bare ruthenium(0001), reaction Hf(NEtMe)4 → C12H31HfN4* + H* (by C-H scission; Hf(NEtMe)4 = tetrakis(ethylmethylamido)hafnium) at a full inhibitor layer of (dimethylamino)trimethylsilane (bound by SiMe3(NMe2) → SiC5H14N* + ½ H2; 1.9 per nm²), 1.57 nm² cell / r2SCAN+rVV10 (remark: an unconfirmed saddle; the inhibitors move aside, over an unknown barrier) / Bader charge of the reacting C atom at the transition state -0.18 e / Bader charge of the reacting H atom at the transition state -0.04 e